iron cobalt boride FeCoB2 [Pmn21], -3% uniaxial deformation along [010] by PBEsol -> maximum first-shell bond length around iron 2.130 Å, average transverse strain 1.004 %
InFeNP [Pmm2] by PBEsol -> maximum first-shell bond length around iron 1.826 Å
FeTaO4 (iron orthotantalate) [F222], +0.8% uniaxial deformation along [100] by PBEsol -> maximum first-shell bond length around iron 2.109 Å, average transverse strain -0.294 %
FeNi3B3 [Cc], +0.8% biaxial strain in the (001) plane by PBE -> maximum first-shell bond length around iron 2.165 Å, (001) out-of-plane strain -0.704 %
MnFe2Co2Ni7 intermetallic [Pmmm] by PBE -> maximum first-shell bond length around iron 2.530 Å
MnFeCo2 intermetallic [Imm2], under biaxial strain of +1.2% in the (001) plane by PBEsol -> maximum first-shell bond length around iron 2.853 Å, (001) out-of-plane strain -0.708 %
Fe3Ni2 intermetallic [Fmmm], under biaxial strain of -0.5% in the (001) plane by PBEsol -> maximum first-shell bond length around iron 3.028 Å, (001) out-of-plane strain 0.445 %
Fe5Ni3 intermetallic [Cmmm] by LDA (remark: doubtful) -> maximum first-shell bond length around iron 2.453 Å
Fe6Co intermetallic [C2/m], under biaxial strain of -0.8% in the (001) plane by PBE -> maximum first-shell bond length around iron 2.480 Å, (001) out-of-plane strain 0.615 %
ruthenium iron telluride RuFeTe4 [P2/m], +1% uniaxial deformation along [010] by LDA -> maximum first-shell bond length around iron 2.542 Å, average transverse strain -0.253 %
FeSe (iron monoselenide) [Cmme], under biaxial strain of +0.5% in the (001) plane by rev-vdW-DF2 -> maximum first-shell bond length around iron 2.603 Å, (001) out-of-plane strain -0.484 %
Fe3Co [Cmmm], -3% uniaxial strain along [010] by PBE -> maximum first-shell bond length around iron 2.491 Å, average transverse strain 0.891 %